We ran DFT-r2SCAN on vacancy-assisted yttrium migration in V₂N (divanadium nitride) (space group No. 162) (V-site substitutional–vacancy pair, vacancy also on the V site) (remark: this method missed its lab check) and found that its extrinsic diffusion activation energy (fixed vacancy concentration) is 2.07 eV. We ran optB86b-vdW on r²SCAN geometries on vacancy-assisted beryllium migration in Mo₃Si (trimolybdenum silicide) (space group No. 223) (Mo-site substitutional–vacancy pair, vacancy also on the Mo site) (remark: the same calculation in r2SCAN missed its lab check; an upper bound) and found that its extrinsic diffusion activation energy (fixed vacancy concentration) is 1.31 eV. When vacancy-assisted chromium migration in Ru₂Al₃ (space group No. 139) (Ru-site substitutional–vacancy pair, vacancy also on the Ru site) is calculated with DFT-r2SCAN (remark: this method missed its lab check; an upper bound), the extrinsic diffusion activation energy (fixed vacancy concentration) is 3.08 eV. When vacancy-assisted zirconium migration in IrO₂ (iridium dioxide) (space group No. 136) (Ir-site substitutional–vacancy pair, vacancy also on the Ir site) is calculated with RPBE on r²SCAN geometries (remark: the same calculation in r2SCAN missed its lab check; a structure wasn't relaxed in its final electronic state), the extrinsic diffusion activation energy (fixed vacancy concentration) is 4.05 eV. When vacancy-assisted tungsten migration in MoC (molybdenum monocarbide) (space group No. 187) (Mo-site substitutional–vacancy pair, vacancy also on the Mo site) is calculated with PBEsol on r²SCAN geometries (remark: the same calculation in r2SCAN missed its lab check), the extrinsic diffusion activation energy (fixed vacancy concentration) is 3.51 eV. We ran RPBE on r²SCAN geometries on vacancy-assisted beryllium migration in Ti₅Si₃ (pentatitanium trisilicide) (space group No. 193) (Ti-site substitutional–vacancy pair, vacancy also on the Ti site) (remark: the same calculation in r2SCAN missed its lab check; an upper bound) and found that its extrinsic diffusion activation energy (fixed vacancy concentration) is 2.27 eV. When vacancy-assisted cadmium migration in Nb₂N (diniobium nitride) (space group No. 162) (Nb-site substitutional–vacancy pair, vacancy also on the Nb site) is calculated with RPBE on r²SCAN geometries (remark: the same calculation in r2SCAN missed its lab check), the extrinsic diffusion activation energy (fixed vacancy concentration) is 2.90 eV. When vacancy-assisted platinum migration in W₂C (tungsten semicarbide) (space group No. 162) (W-site substitutional–vacancy pair, vacancy also on the W site) is calculated with optB86b-vdW on r²SCAN geometries (remark: the same calculation in r2SCAN missed its lab check), the extrinsic diffusion activation energy (fixed vacancy concentration) is 2.54 eV. We ran optB86b-vdW on r²SCAN geometries on Au migration by the vacancy mechanism in HfC (space group Fm-3m) (on Hf's site, paired with a vacancy of Hf) (remark: the same calculation in r2SCAN missed its lab check; an upper bound; a lower path may be missing) and found that its extrinsic diffusion activation energy (fixed vacancy concentration) is 1.62 eV. When vacancy-assisted indium migration in WC (tungsten carbide) (space group No. 187) (C-site substitutional–vacancy pair, vacancy also on the C site) is calculated with DFT-r2SCAN (remark: this method missed its lab check; an upper bound), the extrinsic diffusion activation energy (fixed vacancy concentration) is 2.85 eV. When Ca migration by the vacancy mechanism in MoP (space group P-6m2) (on Mo's site, paired with a vacancy of Mo) is calculated with DFT-r2SCAN (remark: this method missed its lab check; a structure wasn't relaxed in its final electronic state), the extrinsic diffusion activation energy (fixed vacancy concentration) is 3.71 eV. When vacancy-assisted calcium migration in CoSi₂ (cobalt disilicide) (space group No. 225) (Si-site substitutional–vacancy pair, vacancy also on the Si site) is calculated with PBEsol on r²SCAN geometries (remark: the same calculation in r2SCAN missed its lab check; an upper bound), the extrinsic diffusion activation energy (fixed vacancy concentration) is 0.15 eV.